Calculations on a ferroelectric Pca2_1 HfO2(001) film sandwiched between N-terminated WN(0001) electrodes under short-circuit conditions (thickness 8 cation planes, NiAs-structured WN strained in plane to the ferroelectric, atomically sharp interfaces, monodomain, polarization with respect to the cubic fluorite phase) with TASK on r2SCAN+rVV10 geometries (remark: the same calculation in HSE06 missed its lab check; the electrode is strained by up to 6.7%; an electrode reconstructed) yield a hole barrier Φh at the interface with positive bound polarization charge of 0.28 eV.